| compound | space group | theory | result |
|---|---|---|---|
| NiCu2Al3 | P4/mmm | r²SCAN | per-atom electron population of the occupied Ni(3d) states 9.0; occupied Ni 3d band center relative to the Fermi level -2.64 eV; per-atom electron population of the occupied Cu(3d) states 9.7; occupied Cu 3d band center relative to the Fermi level -4.50 eV; per-atom electron population of the occupied Al(3p) states 2.5; occupied Al 3p band center relative to the Fermi level -4.80 eV |
| La3Mg2Ga | Cmmm | r²SCAN | per-atom electron population of the occupied La(5d) states 2.5; occupied La 5d band center relative to the Fermi level -1.27 eV; per-atom electron population of the occupied La(4f) states 0.1; occupied La 4f band center relative to the Fermi level -0.72 eV; per-atom electron population of the occupied Ga(4s) states 1.3; occupied Ga 4s band center relative to the Fermi level -5.82 eV |
| K3Mn2O8 | C2/m, No. 12 | r2SCAN+U | per-atom electron population of the occupied K(3p) states 6.0; occupied K 3p band center relative to the Fermi level -12.56 eV; per-atom electron population of the occupied Mn(3d) states 4.7; occupied Mn 3d band center relative to the Fermi level -5.73 eV; per-atom electron population of the occupied O(2p) states 4.7; occupied O 2p band center relative to the Fermi level -3.67 eV |
| SrSiF | R-3m, No. 166 | r²SCAN | per-atom electron population of the occupied Si(3p) states 3.2; Si 3p-band center vs. VBM (occupied states) -2.38 eV; per-atom electron population of the occupied F(2p) states 5.8; F 2p-band center vs. VBM (occupied states) -6.82 eV |
| Sc5SbAs4 | I4/m, No. 87 | r²SCAN | per-atom electron population of the occupied As(4s) states 1.6; occupied As 4s band center relative to the Fermi level -10.74 eV; per-atom electron population of the occupied As(4p) states 4.1; occupied As 4p band center relative to the Fermi level -2.66 eV |
| Cs2CeAc2S6 | C2/m, No. 12 | r2SCAN+rVV10 | per-atom electron population of the occupied Ac(5f) states 0.5; Ac 5f-band center vs. VBM (occupied states) -1.97 eV; per-atom electron population of the occupied S(3p) states 4.7; S 3p-band center vs. VBM (occupied states) -0.98 eV |
| CuP4 | P21/c | r²SCAN | per-atom electron population of the occupied Cu(3d) states 9.6; occupied Cu 3d band center relative to the Fermi level -3.36 eV; per-atom electron population of the occupied P(3p) states 3.4; occupied P 3p band center relative to the Fermi level -4.80 eV |
| ZnZr6N3 | P2_1/m, No. 11 | r²SCAN | per-atom electron population of the occupied Zn(3d) states 9.9; occupied Zn 3d band center relative to the Fermi level -7.29 eV; per-atom electron population of the occupied Zr(4d) states 2.8; occupied Zr 4d band center relative to the Fermi level -2.37 eV; per-atom electron population of the occupied N(2p) states 4.1; occupied N 2p band center relative to the Fermi level -5.00 eV |
| TiNb5Mn6 | Immm, No. 71 | r²SCAN | per-atom electron population of the occupied Ti(3d) states 2.9; occupied Ti 3d band center relative to the Fermi level -1.85 eV; per-atom electron population of the occupied Nb(4d) states 4.3; occupied Nb 4d band center relative to the Fermi level -2.57 eV; per-atom electron population of the occupied Mn(3d) states 5.9; occupied Mn 3d band center relative to the Fermi level -1.62 eV |
| Pd3Zn5 | Fmmm, No. 69 | r²SCAN | per-atom electron population of the occupied Pd(4d) states 9.6; occupied Pd 4d band center relative to the Fermi level -3.38 eV; per-atom electron population of the occupied Zn(3d) states 10; occupied Zn 3d band center relative to the Fermi level -7.68 eV |
| Zr3NbBi | C2/m | r²SCAN | per-atom electron population of the occupied Bi(6p) states 3.6; occupied Bi 6p band center relative to the Fermi level -3.19 eV |
| AcMn3Cr4O12 | Im-3 | r2SCAN+U | per-atom electron population of the occupied Mn(3d) states 4.9; Mn 3d-band center vs. VBM (occupied states) -3.89 eV; per-atom electron population of the occupied Cr(3d) states 4.1; Cr 3d-band center vs. VBM (occupied states) -2.35 eV; per-atom electron population of the occupied Ac(6d) states 1.1; Ac 6d-band center vs. VBM (occupied states) -3.97 eV |